Computed values

Crystal, Space group, System, Theory, Result
NiUO4, "Imma, No. 74", "element: O, face: (1 2 1)", r²SCAN+U, energy of a vacancy of O in a face 3.06 eV
Fe5Pd7, P4/mmm, -, DFT (PBEsol), density 10.51 g/cm³; energy above competing phases 26 meV/atom; states at Fermi level 0.62 per eV per atom
Zn2AsN3, "Cmc21, No. 36", -, hybrid DFT (HSE06), calculated least direct gap 3.18 eV; density 5.95 g/cm³; energy above competing phases 82 meV/atom
rock-salt SrS, -, (100) slab, r²SCAN+rVV10, semilocal ionisation energy 4.85 eV; semilocal electron affinity 2.00 eV
ordered Hf0.5Zr0.5N, "R-3m, No. 166", F in an interstitial position (F_{i}), DFT (PBEsol), binding energy of one added F atom -0.20 eV; volume that one added F atom takes up 11.2 Å³; change of the cell's net moment with one F atom added 0.00 μB
ordered Hf0.75Zr0.25O2, "I-42m, No. 121", -, r²SCAN+rVV10, bulk modulus 206 GPa
CdZn2Se3, "Cc, No. 9", share: 32, HSE06 with 32% exact exchange, band gap by HSE06 with 32% exact exchange 2.34 eV
V8C7, "P4332, No. 212", -, DFT (r2SCAN), shear modulus 190 GPa; Young's modulus 460 GPa
2H-BaMnO3, "P63/mmc, No. 194", -, DFT (r2SCAN), energy of formation -2.6 eV/atom
Ca2Pd2In, "C2/c, No. 15", -, r²SCAN+rVV10, volume 23 Å³/atom
Rb2Cu2ZrS4, "P42/mcm, No. 132", -, r²SCAN+rVV10, net moment 0.0 μB/atom
Lu4InN3, "P63/mmc, No. 194", -, DFT (r2SCAN), density 10.97 g/cm³; energy above competing phases 11 meV/atom; cohesive energy 5.92 eV/atom; states at Fermi level 0.20 per eV per atom
Ir2S7, "P21/m, No. 11", -, r²SCAN+rVV10, energy of formation -0.4 eV/atom
Th2NiRu, "P21/m, No. 11", "(10-1) slab, non-spin-polarized", DFT (r2SCAN), surface energy 1.2 J/m2
RbVO3, "Pbcm, No. 57", "(010) slab, on: cation", r²SCAN+U, adsorption energy of CO on a metal or metalloid ion -0.22 eV; adsorption energy of H2O on a metal or metalloid ion -0.66 eV; adsorption energy of CO on a metal or metalloid ion less that of H2O 0.44 eV
Ca7Pd8SnTe8O48, "P-1, No. 2", -, r²SCANh, net moment 0.0 μB/atom